At the optPBE-vdW level, La₂SrTe₂F₄ (I4/mmm) shows a directionally averaged hole effective mass (harmonic mean) of 0.490 m_e, a Hill shear modulus of 35.73 GPa, a Young's modulus (Voigt–Reuss–Hill average) of 90.80 GPa, an elastic modulus C11 of 114.0 GPa and an elastic modulus C12 of 47.68 GPa.

At the rev-vdW-DF2 level, Pb₂HgBr₄ (C2/m) shows a directionally averaged hole effective mass (harmonic mean) of 0.426 m_e, a Hill shear modulus of 3.92 GPa, a Young's modulus (Voigt–Reuss–Hill average) of 10.28 GPa, a Hill-averaged Poisson ratio of 0.310 and a longitudinal sound speed in the polycrystalline material of 1.583 km s⁻¹.

According to r2SCAN+SOC, SnSc2Te4 (R-3m) has a directionally averaged hole effective mass (harmonic mean) of 0.552 m_e.

At the r2SCAN meta-GGA level, BiBaKI₆ (P312) (remark: doubtful) shows a directionally averaged hole effective mass (harmonic mean) of 2.225 m_e.

At the r2SCAN meta-GGA level, Sn₃HfS₆Se₂ (R3̄m) (remark: doubtful) shows a directionally averaged hole effective mass (harmonic mean) of 0.934 m_e.

At the EV93 level, Mo₂ZnMgN₄ (P3̄m1) shows a directionally averaged hole effective mass (harmonic mean) of 0.687 m_e.

At the vdW-DF-C09 level, Sc₃LaO₆ (R3) (remark: doubtful) shows a directionally averaged hole effective mass (harmonic mean) of 2.190 m_e.

According to HISS, CsRb3Pt2H4 (Amm2) (remark: doubtful) has a directionally averaged hole effective mass (harmonic mean) of 1.438 m_e.

According to DFT (PBEsol), Mg2Nb2O7 (C2/m) has a directionally averaged hole effective mass (harmonic mean) of 1.539 m_e, a Hill shear modulus of 33.15 GPa, a Young's modulus (Voigt–Reuss–Hill average) of 90.17 GPa, a Hill-averaged Poisson ratio of 0.360 and a longitudinal sound speed in the polycrystalline material of 6.248 km s⁻¹.

According to MGGAC, Ga2Al3P3As2 (Imm2) has a directionally averaged hole effective mass (harmonic mean) of 0.325 m_e.

According to vdW-DF3-opt2, Mg₃BeTe₃S (Cm) has a directionally averaged hole effective mass (harmonic mean) of 0.451 m_e.

According to r2SCAN meta-GGA, ZnHgBeSe₃ (Imm2) has a directionally averaged hole effective mass (harmonic mean) of 0.254 m_e.

According to mBEEF, SnHfO3 (R3m) has a directionally averaged hole effective mass (harmonic mean) of 1.027 m_e.

According to r2SCAN+rVV10, BaRbSbCl₆ (P312) has a directionally averaged hole effective mass (harmonic mean) of 1.969 m_e.

According to r2SCAN meta-GGA, Al₇NAs₆ (R3) has a directionally averaged hole effective mass (harmonic mean) of 0.593 m_e.

At the r2SCAN meta-GGA level, CaPb₄Te₅ (I4/mmm) shows a directionally averaged hole effective mass (harmonic mean) of 0.175 m_e.

According to DFT (PBEsol), Zn₂CdS₂Te (Imm2) has a directionally averaged hole effective mass (harmonic mean) of 0.497 m_e, a Hill shear modulus of 22.99 GPa, a Young's modulus (Voigt–Reuss–Hill average) of 61.38 GPa, a Hill-averaged Poisson ratio of 0.335 and a longitudinal sound speed in the polycrystalline material of 4.263 km s⁻¹.

At the r2SCAN meta-GGA level, Ba4N2BrI (R-3m) shows a directionally averaged hole effective mass (harmonic mean) of 1.614 m_e.

According to DFT (PBEsol), MgSeO4 (I-4) (remark: doubtful: it relaxed to a cell whose proportions differ from the given one's by over 8%) has a directionally averaged hole effective mass (harmonic mean) of 6.479 m_e.

At the rVV10 level, Cd₂ZnMg₃Cl₆ (C2/m) shows a directionally averaged hole effective mass (harmonic mean) of 0.315 m_e.

At the vdW-DF3-opt1 level, CaNbNO2 (I4cm) (remark: doubtful) shows a directionally averaged hole effective mass (harmonic mean) of 0.496 m_e.

At the r2SCAN meta-GGA level, LuAlB2O6 (R-3) (remark: doubtful) shows a directionally averaged hole effective mass (harmonic mean) of 2.294 m_e.

At the DFT (PBEsol) level, InAl₄Ga₂P₇ (Cm) shows a directionally averaged hole effective mass (harmonic mean) of 0.369 m_e, a Hill shear modulus of 45.17 GPa, a Young's modulus (Voigt–Reuss–Hill average) of 114.7 GPa, a highest Gamma-point phonon wavenumber of the calculated cell of 450.3 cm⁻¹, a Ga₂Al₅P₇–Ga₂In₅P₇ mixing energy (Imm2 endmembers as reference) of 2.991 meV atom⁻¹ and a Hill-averaged Poisson ratio of 0.270.

According to r2SCAN meta-GGA, NbBiPb₂O₆ (R3) has a directionally averaged hole effective mass (harmonic mean) of 0.663 m_e.

At the MVS level, lutetium niobate (P2₁/c) shows a directionally averaged hole effective mass (harmonic mean) of 0.948 m_e.

At the rev-vdW-DF2 level, MgBaNF (P4/nmm) (remark: doubtful) shows a directionally averaged hole effective mass (harmonic mean) of 1.644 m_e.

At the r2SCAN+D3(BJ)-ATM level, barium zirconium sulfide (R3̄c) (remark: doubtful) shows a directionally averaged hole effective mass (harmonic mean) of 0.368 m_e.

At the r2SCAN meta-GGA level, Zn₄MgS₅ (R3̄m) (remark: doubtful) shows a directionally averaged hole effective mass (harmonic mean) of 0.587 m_e.

According to DFT (PBEsol), CaOF (C2/m) (remark: doubtful) has a directionally averaged hole effective mass (harmonic mean) of 7.751 m_e.

At the r2SCAN meta-GGA level, TiCd₂O₄ (C2/m) (remark: doubtful: two programs disagree under PBEsol) shows a directionally averaged hole effective mass (harmonic mean) of 2.526 m_e.

At the DFT (PBEsol) level, CsSbTeO₆ (P312) shows a directionally averaged hole effective mass (harmonic mean) of 2.638 m_e, a Hill shear modulus of 23.83 GPa, a Young's modulus (Voigt–Reuss–Hill average) of 62.06 GPa, an elastic modulus C11 of 150.2 GPa and an elastic modulus C12 of 73.22 GPa.

According to DFT (PBEsol), Cd2Mg2STe3 (Amm2) has a directionally averaged hole effective mass (harmonic mean) of 0.289 m_e, a Hill shear modulus of 13.55 GPa, a Young's modulus (Voigt–Reuss–Hill average) of 36.67 GPa, a highest Gamma-point phonon wavenumber of the calculated cell of 284.6 cm⁻¹, a Hill-averaged Poisson ratio of 0.353 and a longitudinal sound speed in the polycrystalline material of 3.595 km s⁻¹.